[DFT (PBEsol)] monoclinic Li₂TaNbO₆ [No. 12], +2.4% uniaxial strain along [100] (remark: doubtful): reciprocal of the direction-averaged inverse hole effective mass = 1.557 m0
[r²SCAN+D3(BJ)] GaB5N6 [P-62m], -0.8% biaxial strain in the (11-20) plane: reciprocal of the direction-averaged inverse hole effective mass = 0.945 m0, E_strain = 1.646 meV/atom, half-trace of the in-plane stress tensor (compression negative) = -3.130 GPa
[revPBE] orthorhombic Pb₂ZrSnO₆ [No. 25]: reciprocal of the direction-averaged inverse hole effective mass = 0.651 m0
[DFT (PBEsol)] GeSiO4 [C2], +2.4% biaxial strain in the (001) plane (remark: doubtful): reciprocal of the direction-averaged inverse hole effective mass = 3.863 m0
[DFT (PBE)] KBiHf2O6 [Pmm2], +3% uniaxial strain along [100] (remark: doubtful): reciprocal of the direction-averaged inverse hole effective mass = 1.711 m0
[DFT (PBEsol)] spinel CdY2Se4 [Fd-3m]: reciprocal of the direction-averaged inverse hole effective mass = 0.315 m0
[PBE+D3(BJ)] trigonal SnPtS₄ [No. 156], +0.8% biaxial strain in the (0001) plane (remark: doubtful): reciprocal of the direction-averaged inverse hole effective mass = 1.212 m0
[DFT (r2SCAN)] monoclinic WMoO₆ [No. 4]: reciprocal of the direction-averaged inverse hole effective mass = 1.653 m0
[DFT (PBE)] trigonal Cd₂ZnCl₆ [No. 164], +4.5% uniaxial strain along [11-20], other dimensions held (remark: doubtful): reciprocal of the direction-averaged inverse hole effective mass = 1.925 m0
[DFT (r2SCAN)] tetragonal CdInGaSe₄ [No. 82], -1.5% biaxial strain in the (110) plane: reciprocal of the direction-averaged inverse hole effective mass = 0.336 m0, E_strain = 3.259 meV/atom, half-trace of the in-plane stress tensor (compression negative) = -1.163 GPa
[DFT (r2SCAN)] cubic HfNiSi [No. 216]: reciprocal of the direction-averaged inverse hole effective mass = 0.639 m0
[DFT (r2SCAN)] monoclinic Y₆ScInN₈ [No. 12]: reciprocal of the direction-averaged inverse hole effective mass = 0.552 m0
[DFT (PBEsol)] tetragonal NaReO₄ [No. 88], +3.6% biaxial strain in the (001) plane (remark: doubtful): reciprocal of the direction-averaged inverse hole effective mass = 3.137 m0
[DFT (PBEsol)] monoclinic MgNb₂O₆ [No. 14]: reciprocal of the direction-averaged inverse hole effective mass = 3.329 m0, energy per atom referenced to the Pbcn atomic arrangement = 36.99 meV/atom
[DFT (r2SCAN)] monoclinic SnGe₃O₈ [No. 3] (remark: doubtful): reciprocal of the direction-averaged inverse hole effective mass = 2.119 m0
[DFT (r2SCAN)] PbZrO3 [P4mm]: reciprocal of the direction-averaged inverse hole effective mass = 0.589 m0
[SCAN] CdIn2S4 [Fd-3m]: reciprocal of the direction-averaged inverse hole effective mass = 0.960 m0 [observed: hole mass = 0.3 m_e]
[DFT (PBE)] YGa2AlN4 [Pm]: reciprocal of the direction-averaged inverse hole effective mass = 2.902 m0
[TPSS] trigonal TiSnS₄ [No. 164], +0.8% biaxial strain in the (0001) plane: reciprocal of the direction-averaged inverse hole effective mass = 0.624 m0
[DFT (r2SCAN)] KAu3S2 [C2/m], +2.25% uniaxial strain along [001], other dimensions held (remark: doubtful): reciprocal of the direction-averaged inverse hole effective mass = 0.364 m0
[DFT (PBE)] tetragonal Sc₃In₂N₅ [No. 139] (remark: doubtful): reciprocal of the direction-averaged inverse hole effective mass = 0.496 m0
[revPBE] monoclinic La₃NaAu₂O₆ [No. 12] (remark: doubtful): reciprocal of the direction-averaged inverse hole effective mass = 1.971 m0
[DFT (PBE)] cubic MgCdIn₄S₈ [No. 216], on the lattice of MgCdIn4Se8 (remark: doubtful): reciprocal of the direction-averaged inverse hole effective mass = 1.339 m0
[mBJ] hexagonal InGaO₃, -1% biaxial strain in the (0001) plane (remark: doubtful): reciprocal of the direction-averaged inverse hole effective mass = 2.056 m0